Calculated properties

According to r2SCAN meta-GGA, Ba2CuAuAs2 (barium copper gold arsenide) in No. 12 has an average volume per atom of 26.3 Å^3/atom.

According to HSE06 hybrid DFT, AlGa3Se2S2Te2 in No. 1 has an average volume per atom of 27.6 Å^3/atom.